[r2SCAN meta-GGA] AuCrS2 in P2/c (remark: not the ground state): lowest zone-centre optic mode frequency (negative when imaginary) = 52.79 cm^-1